| crystal | space group | theory | result |
|---|---|---|---|
| Li3Pd4Pb | I4/mmm, #139 | DFT-r2SCAN | plasma energy ħω_p (r2SCAN) 4.72 eV; r2SCAN resistivity of a square wire of width 8 nm at 300 K 28.6 μΩ cm; electrical resistivity due to phonon scattering at 77 K, calculated with Ziman's formula and the r2SCAN functional 2.05 μΩ cm; r2SCAN phonon-limited TCR at 300 K 0.35 % per K; electron momentum relaxation time at 300 K (Drude model) 21.5 fs; resistivity anisotropy ρ_max/ρ_min (r2SCAN) 1.12 |
| B11 TiAg | P4/nmm | DFT-r2SCAN | plasma energy ħω_p (r2SCAN) 4.41 eV; r2SCAN resistivity of a square wire of width 8 nm at 300 K 17.5 μΩ cm; electrical resistivity due to phonon scattering at 77 K, calculated with Ziman's formula and the r2SCAN functional 1.64 μΩ cm; r2SCAN phonon-limited TCR at 300 K 0.36 % per K; τ_Drude (300 K, r2SCAN) 24.2 fs; ρ_max/ρ_min over crystal directions 1.81 |
| Y2Ni2Ga | Immm, #71 | DFT-r2SCAN | plasma energy ħω_p (r2SCAN) 3.95 eV; r2SCAN resistivity of a square wire of width 8 nm at 300 K 24.6 μΩ cm; electrical resistivity due to phonon scattering at 77 K, calculated with Ziman's formula and the r2SCAN functional 5.41 μΩ cm; r2SCAN phonon-limited TCR at 300 K 0.35 % per K; τ_Drude (300 K, r2SCAN) 10.2 fs; ρ_max/ρ_min over crystal directions 3.56 |
| Ba4InSn3 | Pmm2 | DFT-r2SCAN | plasma energy ħω_p (r2SCAN) 1.76 eV; r2SCAN resistivity of a square wire of width 8 nm at 300 K 77.7 μΩ cm; phonon contribution to the electrical resistivity at 77 K (Ziman formula) 20.40 μΩ cm; r2SCAN phonon-limited TCR at 300 K 0.34 % per K; τ_Drude (300 K, r2SCAN) 17.2 fs; resistivity anisotropy ρ_max/ρ_min (r2SCAN) 44.47 |
| Zr3SiN | Cmcm, #63 | DFT-r2SCAN | plasma energy ħω_p (r2SCAN) 3.32 eV; r2SCAN resistivity of a square wire of width 8 nm at 300 K 26.6 μΩ cm; electrical resistivity due to phonon scattering at 77 K, calculated with Ziman's formula and the r2SCAN functional 3.14 μΩ cm; phonon-limited TCR at 300 K 0.406 % per K; τ_Drude (300 K, r2SCAN) 13.9 fs; resistivity anisotropy ρ_max/ρ_min (r2SCAN) 3.7 |
| Yb2SnGe2 | P4/mbm, #127 | DFT-r2SCAN | plasma energy ħω_p (r2SCAN) 2.82 eV; r2SCAN resistivity of a square wire of width 8 nm at 300 K 59.0 μΩ cm; electrical resistivity due to phonon scattering at 77 K, calculated with Ziman's formula and the r2SCAN functional 8.42 μΩ cm; r2SCAN phonon-limited TCR at 300 K 0.346 % per K; τ_Drude (300 K, r2SCAN) 14.9 fs; ρ_max/ρ_min over crystal directions 1.27 |